Calculated properties

[PET-MAD-S 1.6 (machine-learned potential)] Sc2PTe2 [No. 166], two-dimensional (2D) nanosheet, 1 layer thick (remark: doubtful: it includes the strain energy of another functional's geometry): heat of formation = -1.3 eV per atom